Calculated properties

Compound	Symmetry	Case	Functional	Remark	Result
4H-SiC	P6₃mc, #186	pair made of C-site F and Si-site vanadium, 4H polytype, charge 0, spin 1, on the hexagonal site of Si and the quasi-cubic site of C, about Cs symmetry, nucleus: Si with 4 C at 1.85 to 1.91 Å, 3.07 Å from the atom with the most spin, mean of 2 alike	PBEsol on HSE06 geometries	-	Voronoi atomic spin population ρ 0.013 electrons
hexagonal La2O3	P-3m1	Si on La's site, charge 0, spin 1/2, about Cs symmetry, nucleus: La with 7 O at 2.33 to 2.76 Å, 3.86 Å from the atom with the most spin, mean of 2 alike	PBEsol on HSE06 geometries	this charge is never the stable one; probably depends on the cell's size	Voronoi atomic spin population ρ 0.008 electrons
rutile SnO₂	-	Sn-site Ca (Ca_Sn), charge 0, spin 1, about C2v symmetry, nucleus: Sn with 6 O at 2.00 to 2.13 Å, 2.13 Å from the atom with the most spin, mean of 2 alike	PBEsol on HSE06 geometries	-	Voronoi atomic spin population ρ -0.006 electrons
monoclinic ZrO2	P21/c	Ta on Zr's site next to Y on Zr's site, charge -1, spin 1/2, about C1 symmetry, nucleus: Zr with 7 O at 2.01 to 2.31 Å, 3.93 Å from the atom with the most spin	DFT-HSE06	-	Voronoi atomic spin population ρ 0.024 electrons; s-orbital spin population in the atom's PAW sphere 0.002 electrons; d-orbital spin population in the atom's PAW sphere 0.018 electrons
monoclinic HfO₂	P2₁/c, #14	pair made of O-site C and Hf-site Ca (C_O–Ca_Hf), charge 0, spin 1, on the O site with 3 Hf at a mean 2.08 Å, about C1 symmetry, nucleus: Hf with 6 O at 2.10 to 2.17 Å and 1 C at 2.34 Å, 2.34 Å from the atom with the most spin	r2SCAN on HSE06 geometries	-	Voronoi atomic spin population ρ 0.081 electrons
Ge	-	pair made of a substitutional Ga impurity and a Ge vacancy (Ga_Ge–V_Ge), at the measured lattice, charge -2, spin 1/2, about Cs symmetry, nucleus: Ge with 4 Ge at 2.45 to 2.51 Å, 4.47 Å from the atom with the most spin, mean of 2 alike	PBEsol on HSE06 geometries	probably depends on the cell's size; sensitive to the k-mesh	Voronoi atomic spin population ρ 0.012 electrons
HfZrO4	Pc	Si on Hf's site next to interstitial O, polar orthorhombic phase, Hf and Zr in alternate (001) planes, charge -1, spin 1/2, about C1 symmetry, nucleus: Zr with 8 O at 2.10 to 2.39 Å, 2.14 Å from the atom with the most spin	DFT-HSE06	this charge is never the stable one	Voronoi atomic spin population ρ -0.014 electrons; s-orbital spin population in the atom's PAW sphere -0.003 electrons; PAW-sphere p spin population of the atom -0.001 electrons; d-orbital spin population in the atom's PAW sphere -0.010 electrons
monoclinic Ga₂O₃	-	pair made of Ga-site Li and Ga-site Zr (Li_Ga–Zr_Ga), charge 0, spin 1/2, on the Ga site with 4 O at a mean 1.84 Å and the Ga site with 6 O at a mean 2.00 Å, about C1 symmetry, nucleus: Ga with 4 O at 1.83 to 1.86 Å, 3.28 Å from the atom with the most spin	DFT-HSE06	-	Voronoi atomic spin population ρ -0.002 electrons; s-orbital spin population in the atom's PAW sphere -0.001 electrons; PAW-sphere p spin population of the atom -0.002 electrons; d-orbital spin population in the atom's PAW sphere 0.001 electrons
InP	-	pair made of P-site O and the H interstitial (O_P–Hᵢ), charge +1, spin 1/2, about C3v symmetry, nucleus: P with 4 In at 2.55 to 2.59 Å, 4.11 Å from the atom with the most spin, mean of 6 alike	DFT-HSE06	this charge is never the stable one	Voronoi atomic spin population ρ 0.009 electrons; PAW-sphere p spin population of the atom 0.004 electrons
GaP	-	P-site Ge (Ge_P), charge 0, spin 1/2, about C1 symmetry, nucleus: P with 4 Ga at 2.35 to 2.37 Å, 3.83 Å from the atom with the most spin	r2SCAN on HSE06 geometries	sensitive to the k-mesh	Voronoi atomic spin population ρ 0.029 electrons
β-Si₃N₄	-	pair made of Si-site P and Si-site Ti (P_Si–Ti_Si), charge 0, spin 1/2, about C1 symmetry, nucleus: Si with 4 N at 1.73 to 1.74 Å, 4.59 Å from the atom with the most spin	PBEsol on HSE06 geometries	-	Voronoi atomic spin population ρ 0.007 electrons
diamond cubic Si	Fd-3m	Au on Si's site next to S on Si's site, charge +1, spin 1, about C3v symmetry, nucleus: Si with 4 Si at 2.33 to 2.36 Å, 3.81 Å from the atom with the most spin, mean of 3 alike	PBEsol on HSE06 geometries	the ground state is unsure	Voronoi atomic spin population ρ 0.011 electrons
bixbyite Y₂O₃	-	Y-site Zn (Zn_Y), charge 0, spin 1/2, on the Y site with 6 O at a mean 2.28 Å, about C1 symmetry, nucleus: Y with 6 O at 2.23 to 2.37 Å, 2.37 Å from the atom with the most spin	PBEsol on HSE06 geometries	a lower, rearranged state exists	Voronoi atomic spin population ρ -0.005 electrons
zircon-type HfSiO₄	-	pair made of Si-site B and Si-site P (B_Si–P_Si), charge -1, spin 1/2, about C1 symmetry, nucleus: Hf with 8 O at 2.11 to 2.27 Å, 3.48 Å from the atom with the most spin	PBEsol on HSE06 geometries	this charge is never the stable one	Voronoi atomic spin population ρ 0.013 electrons
sinoite (Si₂N₂O)	-	Si-site Ni (Ni_Si), charge 0, spin 2, about C1 symmetry, nucleus: Ni with 1 O at 1.77 Å and 3 N at 1.84 to 1.90 Å, part of the defect and with the most spin	PBEsol on HSE06 geometries	-	Voronoi atomic spin population ρ 1.875 electrons
rutile TiO₂	-	Ti-site Mn (Mn_Ti), charge +1, spin 2, about C1 symmetry, nucleus: Ti with 6 O at 1.91 to 2.07 Å, 2.92 Å from the atom with the most spin, mean of 2 alike	DD-PBE0 on HSE06 geometries	a lower, rearranged state exists	Voronoi atomic spin population ρ 0.001 electrons
MgO	Fm-3m	Mn on Mg's site, charge +1, spin 2, about D4h symmetry, nucleus: Mn with 6 O at 1.98 to 2.17 Å, part of the defect and with the most spin	DD-PBE0 on HSE06 geometries	-	Voronoi atomic spin population ρ 3.795 electrons
cubic diamond (C)	-	pair made of a substitutional Ge impurity and a substitutional O impurity (Ge_C–O_C), charge -1, spin 1/2, about C1 symmetry, nucleus: C with 4 C at 1.48 to 1.56 Å, 1.48 Å from the atom with the most spin	r2SCAN on HSE06 geometries	-	Voronoi atomic spin population ρ -0.002 electrons
alpha-quartz SiO2	P3221	Cd on Si's site, charge +1, spin 3/2, about C1 symmetry, nucleus: Si with 4 O at 1.59 to 1.66 Å, 3.78 Å from the atom with the most spin	DFT-HSE06	a lower, rearranged state exists	Voronoi atomic spin population ρ -0.010 electrons; s-orbital spin population in the atom's PAW sphere -0.004 electrons; PAW-sphere p spin population of the atom -0.010 electrons
c-In₂O₃	-	pair made of In-site Mo and an In vacancy (Mo_In–V_In), charge +1, spin 1/2, on the In site with 6 O at a mean 2.18 Å and the In site with 6 O at a mean 2.19 Å, about C1 symmetry, nucleus: Mo with 6 O at 1.75 to 2.20 Å, part of the defect, 5.45 Å from the atom with the most spin	DD-PBE0 on HSE06 geometries	this charge is never the stable one	Voronoi atomic spin population ρ 0.000 electrons
zinc-blende Si₀.₅Ge₀.₅	-	Si-site Zn (Zn_Si), an ordered alloy, charge -1, spin 1/2, about Cs symmetry, nucleus: Si with 4 Ge at 2.40 Å, 6.02 Å from the atom with the most spin, mean of 2 alike	r2SCAN on HSE06 geometries	probably depends on the cell's size	Voronoi atomic spin population ρ 0.012 electrons
AlN	-	pair made of N-site O and Al-site Ti (O_N–Ti_Al), charge +1, spin 1/2, about Cs symmetry, nucleus: Ti with 3 N at 1.94 to 2.07 Å and 1 O at 2.10 Å, part of the defect and with the most spin	DD-PBE0 on HSE06 geometries	-	Voronoi atomic spin population ρ 0.885 electrons
zinc-blende GaAs	F-43m	Ga on As's site next to Si on As's site, charge 0, spin 1/2, about C1 symmetry, nucleus: Ga with 3 Ga at 2.39 to 2.52 Å, part of the defect and with the most spin	DFT-HSE06	sensitive to the k-mesh	Voronoi atomic spin population ρ 0.232 electrons; s-orbital spin population in the atom's PAW sphere -0.002 electrons; PAW-sphere p spin population of the atom 0.199 electrons; d-orbital spin population in the atom's PAW sphere 0.010 electrons
α-Al2O3	R-3c	interstitial Ta, charge +2, spin 1/2, about Ci symmetry, nucleus: Ta with 6 O at 2.08 to 2.11 Å and 2 Al at 2.33 Å, part of the defect and with the most spin	PBEsol on HSE06 geometries	this charge is never the stable one	Voronoi atomic spin population ρ 0.638 electrons